According to RPBE ΔSCF on r²SCAN+rVV10 geometries, a C atom (bonded to 3 H and N; one of 3 alike) of intact adsorbed NMe3 on clean C54-TiSi2(001) (0.64 nm⁻² coverage) (remark: not checked against measurements; the thin slab distorts; the surface is metastable, as it has a lower form) has a core-level C 1s binding-energy shift (relative to C bonded to 3 H and N in gaseous NMe3, after adding the adsorbate-free surface's work function) of -1.29 eV.
According to r²SCAN on r²SCAN+rVV10 geometries, an N atom (bonded to 3 Cu of the surface) of adsorbed atomic N on adsorbate-free Cu (111) facet (1.14 nm⁻² coverage) has a Bader charge of N (ground state) of -0.91 e, a Bader charge of N (with the core hole, counting its charge) of -1.02 e and an adsorbate's gain of Bader electrons with the core hole (which overstates the charge transfer) of 1.11.
At the r²SCAN ΔSCF on r²SCAN+rVV10 geometries level, a Cl atom (bonded to P; one of 3 alike) of gaseous phosphoryl chloride (POCl3) (isolated molecule) shows a core-level Cl 2p3/2 binding energy (from the vacuum level, calibrated to one measured line) of 207.22 eV, a core-level Cl 2p3/2 binding-energy shift (relative to Cl bonded to H in gaseous HCl) of -0.17 eV, an initial-state part of the Cl 2p3/2 shift (relative to Cl bonded to H in gaseous HCl) of 1.04 eV and a final-state (screening) part of the Cl 2p3/2 shift (relative to Cl bonded to H in gaseous HCl) of -1.21 eV.
At the HSE06 on r²SCAN+rVV10 geometries level, ZrO2 + 3.12 at.% Mg (cation basis), orthorhombic Pbca, antipolar, with 1.56% of O sites empty to balance the dopant charge (Zr31MgO63 SQS supercell, one configuration, matched to the polar phase's (001) plane at +1% biaxial strain, own lowest-energy orientation) (remark: not checked against measurements) shows an energy relative to the polar Pca21 film of -6.6 meV per formula unit.
At the PBE0-D3(BJ) on r²SCAN+rVV10 geometries level, the reaction Si-N + HCl → Si-Cl + H-N of one molecule with one Si-N bond in Si40O40N18C10H14 model of amorphous SiOCN with 11 at.% hydrogen (attack at Si bearing 2 O and 2 N, on one 1.75 Å bond picked for its low-lying product, the leaving N shared by 3 Si at 125° and 126° to the bond) (remark: barely checked against measurements; the glass is a bond-switching model; probably about 0.2 eV too low, to judge by coupled cluster on molecules; the highest of 2 saddles) shows a transition-state energy (relative to the free gas and the empty glass) of 0.35 eV and an activation barrier (from the molecule's lowest state beside the bond) of 0.87 eV.
According to PBEsol + Landauer transport, the (10-13)[1-210] symmetrical tilt boundary in hexagonal close-packed osmium (remark: the same calculation in r2SCAN missed its lab check) has a specific resistance of 0.418 fΩ m², a mean electron reflection probability of 38.4 % and a Landauer conductance per area of 0.9195 ×10¹⁵ S/m².
According to ωB97M-V//ωB97X-D3(BJ) (ωB97X-V for some structures), the product complex (PC) for the ligand exchange MoOCl4(g) + Zn(C2H5)2(g) → MoO(C2H5)Cl3(g) + Zn(C2H5)Cl(g) (singlet spin state) (remark: not checked against measurements) has an enthalpy at 298 K relative to the separated reactants of -169.9 kJ/mol.
At the r²SCAN+rVV10 on rescaled PBEsol geometries level, the (3 3 -2) facet of tungsten in Im-3m (non-reconstructed, misoriented from the (110) plane) (remark: not checked against measurements) shows a surface energy of 4.2 J/m2.
According to r²SCAN on r²SCAN+rVV10 geometries, a slab model of the tetragonal HfO2 (112) surface (P42/nmc, free-standing, 8 cation layers) (indices based on a 3.6 × 3.6 × 5.2 Å unit cell, F substituted for 1 O per 36 Å² on each face, 2 F per O removed) (remark: not checked against measurements; it may have no barrier to the lower form; only metastable) has a surface energy (mean of both faces, relative to the crystal and free HF and H2O at 0 K) of 0.3 J/m2, an energy relative to the bulk monoclinic (P21/c) phase and free HF and H2O at 0 K of 228.0 meV per cation, an energy change from the bare film (per O replaced by 2 F, taking up HF and giving off H2O, negative if favorable) of -3.519 eV and a magnitude of the difference between its faces' vacuum levels of 0.02 eV.
At the scalar-relativistic r²SCAN level, the Se + Zr system (two neutral atoms in free space) (in the lowest electronic state located) shows an energy of the next electron configuration found above the lowest (2.2 Å apart) of 0.09 eV.
At the rev-vdW-DF2 level, Ti_5 cluster on 1L-WSe2 (lowest-energy isomer identified, without surface reaction) (remark: the same calculation in r2SCAN+rVV10 missed its lab check; rests on an intact structure that is metastable against reacting with the surface) shows a binding energy per atom against isolated adatoms (positive if bound) of 1.65 eV, an energy to detach one atom as an isolated adatom of 2.07 eV, an energy per atom relative to the bulk metal of 1.96 eV, a binding energy per atom against free atoms (positive if bound) of 3.42 eV and an energy to split into adsorbed clusters of 3 and 2 atoms of 2.46 eV.
At the r²SCAN+rVV10//rev-vdW-DF2 level, the reaction CHCHCH* → C2H2* + CH* on Ni(111) (remark: not checked against measurements) shows a reaction energy (each species adsorbed separately) of -0.17 eV.
According to r²SCAN, aluminum-on-ruthenium-site plus ruthenium monovacancy pair in Ru2Al3 in I4/mmm (remark: this method missed its lab check on diffusion in compounds; uses lower magnetic states in which it wasn't relaxed) has a migration barrier (in the basal plane) of 2.52 eV, an activation energy of diffusion, formation plus migration (in the basal plane, stoichiometric crystal at 300 °C) of 6.13 eV, a migration barrier counted from the lowest metastable state on its path (in the basal plane) of 1.47 eV, a migration barrier (along c) of 3.27 eV and an activation energy of diffusion, formation plus migration (along c, stoichiometric crystal at 300 °C) of 6.88 eV.
At the ωB97X-D3(BJ) level, gaseous In(C5Me5)Me2⁺ (doublet, cation of: dimethyl(pentamethylcyclopentadienyl)indium) shows a zero-point energy of 7.999 eV.
At the HSE level, interstitial Pd inside the layer in free-standing monolayer 2H-MoS2 (remark: the same atoms are lower as another defect; such sites, shapes and spins missed their lab check) shows a net spin moment (charge 0) of 2 μB, a distance from the Pd atom to its nearest neighbour, S (charge 0) of 2.26 Å, a Bader charge of the Pd atom (charge 0) of 0.03 e, a net spin moment (charge -1) of 1 μB, a distance from the Pd atom to its nearest neighbour, S (charge -1) of 2.25 Å and a Bader charge of the Pd atom (charge -1) of -0.01 e.
At the r²SCAN+rVV10 level, P42/nmc-phase Hf0.25Zr0.75O2 whose cation sites are 3.12% Ca and whose O sites are 1.56% vacant, the vacancies compensating the dopant (zero external stress, random alloy modelled by one Zr24Hf7CaO63 SQS) (remark: not checked against measurements) shows a mean optical permittivity of 4.97.